Computed values

Compound	Symmetry	Case	Theory	avg. E_bind of interstitial Ga [eV/atom]	ΔV/V_0 on Ga insertion [%]	Energy of the Ga-filled structure relative to competing phases [meV/atom]
Sr2Cu2Al	Immm	element: Ga	r²SCAN	0.730	18.5	93